First-principles data

| Formula | System | Method | Remark | Result |
|---|---|---|---|---|
| gas-phase reaction SiH3OCH(CH3)2 → SiH2OCH(CH3)2 + H | - | r2SCAN-D4//PBE0-D3(BJ) | not checked against measurements | Δ_rH(298 K) 365.3 kJ mol⁻¹ |
| gas-phase oxidative addition MoHCp(CO)2 + SiH4 → MoH2(SiH3)Cp(CO)2 | - | r2SCAN-D4//ωB97X-D3(BJ) | the same calculation in ωB97M-V missed its lab check on transition metals' reaction enthalpies; the bond is only partly broken in the product | Δ_rH(298 K) -147.9 kJ mol⁻¹ |
| TiI4 + Al(CH3)2Cl → TiClI3 + Al(CH3)2I (gas-phase ligand exchange) | - | r2SCAN-D4//ωB97X-D3(BJ) | not checked against measurements | Δ_rH(298 K) 3.0 kJ mol⁻¹ |
| gas-phase reaction Mo((CH3)3CN)2Cl2 → Mo((CH3)3CN)(NH)Cl2 + CH3C(CH2)CH3 | - | r2SCAN+rVV10//PBE0-D3(BJ) | not checked against measurements | Δ_rH(298 K) 106.2 kJ mol⁻¹ |
| the gas-phase reaction Hf(CH3O)(MeCp)2(CH3) + cyclo[OSiH2OSiH2] → Hf(OSiH2OSiH2CH3)(CH3O)(MeCp)2 | second reactant: a molecular model of a siloxane ring of two Si; surface modeled: silica | ωB97M-V//ωB97X-D3(BJ) | not checked against measurements | Δ_rH(298 K) -215.5 kJ mol⁻¹; free enthalpy of reaction Δ_rG at 100 °C and 1 bar -152.5 kJ mol⁻¹; free enthalpy of reaction Δ_rG at 200 °C and 1 bar -134.5 kJ mol⁻¹; free enthalpy of reaction Δ_rG at 300 °C and 1 bar -116.4 kJ mol⁻¹; free enthalpy of reaction Δ_rG at 400 °C and 1 bar -98.4 kJ mol⁻¹ |
| gas-phase reaction Cu(dmap)2 → Cu(CH3N(CH3)CH2CHO)(dmap) + CH3 | dmap: 1-dimethylamino-2-propoxide | rev-vdW-DF2//PBE0-D3(BJ) | not checked against measurements; a species has a lower, rearranged form | Δ_rH(298 K) 262.8 kJ mol⁻¹ |
| gas-phase reaction RuO3 → RuO + O2 | - | ωB97M-V//PBE0-D3(BJ) | not checked against measurements; unsure, as CCSD(T) disagrees; spin-orbit coupling is treated only roughly | Δ_rH(298 K) 385.6 kJ mol⁻¹ |
| gas-phase reaction Si(CH3)2(N(CH3)2)2 + SiF(OH)(OSiH3)2 → Si(CH3)2(N(CH3)2)(OSiF(OSiH3)2) + HN(CH3)2 | second reactant: a molecular model of a silanol beside a fluoride; surface modeled: silica | ωB97M-V//ωB97X-D3(BJ) | not checked against measurements | Δ_rH(298 K) -81.6 kJ mol⁻¹; free enthalpy of reaction Δ_rG at 100 °C and 1 bar -65.4 kJ mol⁻¹; free enthalpy of reaction Δ_rG at 200 °C and 1 bar -61.6 kJ mol⁻¹; free enthalpy of reaction Δ_rG at 300 °C and 1 bar -57.9 kJ mol⁻¹; free enthalpy of reaction Δ_rG at 400 °C and 1 bar -54.2 kJ mol⁻¹ |